Computed values

Crystal & Symmetry & Case & Functional & Result \\
\hline
Cs$_{3}$F$_{2}$Br & P-3m1, no. 164 & - & r2SCAN & lowest zone-center optical phonon frequency (negative if imaginary) 40.83 cm-1; ⟨ε$_{∞}$⟩ 2.430; long-wavelength index of refraction (isotropic average) 1.559; birefringence Δn (n$_{e}$ − n$_{o}$) 0.016 \\
RbCu$_{3}$S$_{2}$ & C2/m, no. 12 & - & PBEsol & lowest zone-center optical phonon frequency (negative if imaginary) 43.24 cm-1 \\
Mg$_{4}$Cl$_{3}$FAt$_{4}$ & I-42m, no. 121 & - & PET-MAD-S 1.6+D3(BJ) (machine-learned potential) & lowest zone-center optical phonon frequency (negative if imaginary) -103.1 cm-1 \\
ZrCoZn & Cmcm, no. 63 & uniaxial strain ∥ [001]: +0.8% & PBEsol & lowest zone-center optical phonon frequency (negative if imaginary) 133.6 cm-1 \\